Li2V5Os (P-4m2)
functional: DFT-r2SCAN
E<sub>f</sub>: 0.26 eV atom⁻¹

Ba<sub>2</sub>BrInO<sub>3</sub> (P4/nmm, #129)
functional: DFT-r2SCAN
E<sub>f</sub>: -2.49 eV atom⁻¹

GeCl2 (Pnma)
functional: DFT-r2SCAN
E<sub>f</sub>: -0.87 eV atom⁻¹

Cs2TiSe3 (Cmcm)
functional: r²SCAN+rVV10
E<sub>f</sub>: -1.52 eV atom⁻¹

hafnium indium hydride (Hf<sub>3</sub>InH<sub>2</sub>) (Ama2, #40)
functional: r²SCAN+rVV10
E<sub>f</sub>: -0.35 eV atom⁻¹

BBr<sub>2</sub>Zr<sub>2</sub> (R-3m, #166)
functional: r²SCAN+rVV10
E<sub>f</sub>: -1.35 eV atom⁻¹

Ba2NiSi (Pmmn)
functional: DFT-r2SCAN
E<sub>f</sub>: -0.33 eV atom⁻¹

Ti<sub>2</sub>TcPt intermetallic (Fm-3m, #225)
functional: DFT-PBEsol
E<sub>f</sub>: -0.74 eV atom⁻¹

LuNiCdIn4 (P4/mmm)
functional: DFT-r2SCAN
E<sub>f</sub>: -0.33 eV atom⁻¹

CaGaSn (P63/mmc)
functional: DFT-PBEsol
E<sub>f</sub>: -0.55 eV atom⁻¹

titanium silicide (Ti<sub>3</sub>Si) (Pm-3n, #223)
functional: DFT (LDA)
E<sub>f</sub>: -0.51 eV atom⁻¹

Li3Si2 (I41/amd)
functional: DFT-r2SCAN
E<sub>f</sub>: -0.17 eV atom⁻¹